compound	space group	system	method	volume [Å³/atom]
Cu3CdSn2O6	P4mm	-	r2SCAN+rVV10	12.7
NiPtBi3	P21/m	at 4 GPa	DFT-HSE06	22.0
Zr5N4	R-3m	at 10 GPa	DFT-r2SCAN	12.9
HgIn4Sb4Se	R3m	+1.6% uniaxial strain along [11-20]	SOGGA	33.4
Ca2Ir4InGe3	P-4m2	-	PET-OMat-S (machine-learned potential)	19.2
InFeI3	C2/m	-	r2SCAN+rVV10	38.5
ScPt2Cu	P4/mmm	-	WC	14.9
Al5PSb4	I-4	at 3 GPa	DFT-PBEsol	26.0